formula; space group; theory; result
MoSTe; R3m, rhombohedral; GW (G0W0@PBE); theoretical band gap 0.57 eV
CoIr; R-3m, rhombohedral; r2SCAN; volume 12.8 Å^3/atom